La2 O5 Re1 (No. 87), -1.5% uniaxial deformation along [110], cell otherwise fixed by PET-OMAD-S (machine-learned potential) -> strain energy 2.717 meV per atom, axial stress under uniaxial loading (tensile positive) -3.769 GPa
MnBi (manganese bismuth) (No. 194), +2.4% (0001) biaxial strain by rVV10 (remark: doubtful) -> strain energy 7.857 meV per atom
kesterite CZTS, +1% uniaxial strain parallel to [001] by PET-OMat-S (machine-learned potential) -> strain energy 0.299 meV per atom, axial stress under uniaxial loading (tensile positive) 0.481 GPa
Ge1 O6 Si2 (No. 5), -1% (001) biaxial strain by PET-MAD-S 1.6 (machine-learned potential) -> strain energy 0.695 meV per atom, average in-plane stress (σxx + σyy)/2 (tensile > 0) -0.863 GPa
Co2ZrSi2 (I4/mmm), +1% biaxial strain in the (001) plane by SevenNet-l3i5 (machine-learned potential) -> strain energy 1.994 meV per atom, average in-plane stress (σxx + σyy)/2 (tensile > 0) 2.344 GPa
Sc2Se2Te (R3m), -1.5% biaxial strain in the (0001) plane by MACE-MPA-0+D3(BJ) (machine-learned potential) -> strain energy 3.653 meV per atom, average in-plane stress (σxx + σyy)/2 (tensile > 0) -1.663 GPa
Be3 Ti1 (No. 166), +2.4% uniaxial strain parallel to [11-20] by CHGNet 0.3.0 (machine-learned potential) -> strain energy 2.379 meV per atom, axial stress under uniaxial loading (tensile positive) 3.156 GPa
Re1 S4 V1, atomically thin sheet, +1.5% uniaxial strain along the shortest lattice vector by MACE-MPA-0 (machine-learned potential) -> strain energy 6.228 meV per atom, uniaxial membrane stress (negative in compression) 2.022 N/m
Pb2SSe (R-3m), -1% uniaxial strain along [1-100] by PET-MAD-S 1.6 (machine-learned potential) -> strain energy 0.417 meV per atom, axial stress under uniaxial loading (tensile positive) -0.477 GPa
Bi1 S2 Sb1 (No. 156), +3.6% (0001) biaxial strain by PET-OMat-S+D3(BJ) (machine-learned potential) -> strain energy 14.32 meV per atom, average in-plane stress (σxx + σyy)/2 (tensile > 0) 2.391 GPa
In4 S1 Se1 Te2 (No. 156), (0001)-plane biaxial strain: -3%, cell clamped out of plane by PBE+D3(BJ) -> strain energy 14.36 meV per atom, average in-plane stress (σxx + σyy)/2 (tensile > 0) -2.587 GPa
Y2OTe2 (P-6m2), -2% uniaxial strain along [0001] by AM05 -> strain energy 6.076 meV per atom, axial stress under uniaxial loading (tensile positive) -3.611 GPa
Sb4 Se1 Te5 (No. 12), -1.5% uniaxial strain parallel to [100] by PET-OMAD-S (machine-learned potential) -> strain energy 0.569 meV per atom, axial stress under uniaxial loading (tensile positive) -0.399 GPa
Cd2 S2 Se1 Zn1 (No. 119), -0.5% (001) biaxial strain by WC -> strain energy 0.233 meV per atom, average in-plane stress (σxx + σyy)/2 (tensile > 0) -0.288 GPa
S1 Te5 Zn6 (No. 8), (010)-plane biaxial strain: +2%, cell clamped out of plane by Stillinger-Weber (force field) -> strain energy 9.566 meV per atom, average in-plane stress (σxx + σyy)/2 (tensile > 0) 2.748 GPa
rhombohedral barium titanate, +2% uniaxial deformation along [0001], cell otherwise fixed by PET-OMat-S (machine-learned potential) -> strain energy 3.008 meV per atom, axial stress under uniaxial loading (tensile positive) 3.447 GPa